Calculated properties

Sc2S (P63/mmc), (10-10) surface, 5.9 Å film by r²SCAN → electronic DOS in a window of about ±0.2 eV centered on the Fermi energy 1.088 states/eV per atom
Au-In-Sn compound AuInSn (Cm) by LDA → electronic DOS in a window of about ±0.4 eV centered on the Fermi energy 0.368 states/eV per atom
hafnium titanium nitride (Hf2Ti5N7) (R-3m) by PET-MAD-S 1.6 (machine-learned potential) → B_0 246 GPa
h-ditungsten trinitride, F dopant on a N site (6-fold site), dopant: F, 16.7% by rVV10 → electronic DOS in a window of about ±0.4 eV centered on the Fermi energy 0.505 states/eV per atom
Ge5Si4C (R3m), (11-20) slab, film thickness 5.7 Å by LDA → work function φ 4.7 eV
L12 FePd3, Ta dopant on a Pd site, 1/24 substitution by r²SCAN (remark: doubtful: the average over energy may be far from the value at the Fermi level itself, and can even change the other way) → electronic DOS in a window of about ±0.4 eV centered on the Fermi energy 0.715 states/eV per atom, spin polarization near E_F -48.90 %
scandium nickel phosphide (ScNi2P2) (I4/mmm) by r²SCAN → calculated energy gap 0.0 eV
CdZn4Se3Te2 (Imm2), (010) surface, 4.2 Å film by r²SCAN (remark: doubtful: it includes the strain energy of another functional's geometry) → surface energy σ 0.3 J/m²
orthorhombic SiS2 (Ibam), Se substituting for Si, 1 in 12 by SCAN (remark: doubtful: it includes the strain energy of another functional's geometry) → substitutional energy 3.9 eV
Mg4ZnSTe4 (P1) by LDA (remark: doubtful: it includes the strain energy of another functional's geometry) → ΔE_f -0.8 eV per atom
YFeC (P42/mmc), La substituting for Y, 1 in 8 by r²SCAN → substitutional energy 0.8 eV
lanthanum cobalt nitride (La6Co2N) (C2/m) by GGA-PBEsol → B_0 27 GPa
ScPd5Ag2 (I4/mmm), (100) surface, 6.0 Å film by MACE-MPA-0 (machine-learned potential) → surface energy σ 1.3 J/m²
Ta-Mo compound TaMo3 (P4/nmm), W dopant on a Ta site, 1/8 substitution by r²SCAN → substitutional energy 0.6 eV
La-Rh-Sn compound La2RhSn4 (Amm2), (110) slab, film thickness 4.8 Å by BEEF-vdW (remark: doubtful: it includes the strain energy of another functional's geometry) → surface energy σ 0.8 J/m²
GaAl2P3 (P31m), (10-10) surface, 17.3 Å film by GGA-PBEsol → surface energy σ 0.8 J/m²
Sc-Ir-Cu compound Sc2IrCu (Fm-3m), neutral Cu vacancy defect, 32-atom supercell by vdW-DF3-opt2 → electronic DOS in a window of about ±0.4 eV centered on the Fermi energy 0.631 states/eV per atom
Lu-Ag compound LuAg4 (I4/m) by vdW-DF (remark: doubtful: it includes the strain energy of another functional's geometry) → ΔE_f -0.1 eV per atom
Y3PdNiCuAl3 (P3), neutral Ni-on-Al antisite, 27-atom supercell, referenced to the pure elements by r2SCAN+rVV10 → formation energy E_f 1.2 eV
PbSiGe3O9 (P-6c2) by HSE → calculated energy gap 4.8 eV
titanium molybdenum germanide (TiMoGe) (Pnma) by GGA-PBEsol → atomic volume 15 A^3/atom
tin mercury selenide (SnHgSe2) (R3m), atomically thin sheet, 1 ML by MS2 (remark: doubtful) → CBM depth below vacuum 4.3 eV
RuRh2Pd (R-3m), (11-20) surface, 5.4 Å film by r²SCAN → work function φ 4.7 eV
WMo3S4Se2Te2 (P3m1), neutral Mo vacancy defect (next to 6 Te), 36-atom supercell, referenced to the pure elements by r2SCAN+D3(BJ) → formation energy E_f 2.6 eV